1. Sc3Se4 (110) surface [Cmmm], top layer half a plane of Sc, then 2 Se: r2SCAN meta-GGA outward relaxation of surface Sc atoms relative to the slab center -0.55 Å
2. CrAu4 (121) surface [I4/m], top layer CrAu4, then CrAu4: r2SCAN meta-GGA outward relaxation of surface Au atoms relative to the slab center 0.04 Å, outward relaxation of surface Cr atoms relative to the slab center -0.06 Å